Calculated properties

Nb₃MoO₈ (space group #8) was studied in DFT (r2SCAN), where its Mo local moment equals 1.25 μB.

Ba₂Sc₂P₂O (space group #139) was studied in r2SCAN+rVV10, where its Ba local moment equals 0.05 μB.